Calculated properties

a mean-field microkinetic model on optB88-vdW//rev-vdW-DF2 (worse than guessing on published processes) run on thermal ALD of Ru on Ru(10-15) from Ru(acac)3, then H2, doses: 10 Pa for 2 s then 100 Pa for 10 s, with 5 s purges, acac: acetylacetonate (remark: this model missed its lab check; every site acts as a step edge in the model; the precursor already loosens a ligand as it lands; the model has no sink for the precursor's carbon, so any that stays limits growth; no growth of Ru, with solid C favoured; that may be false, as this functional puts deposition too far uphill; not yet steady) finished: net Ru growth per cycle (100 °C) = 0.00 atoms/nm², net Ru growth per cycle (200 °C) = 0.025 atoms/nm²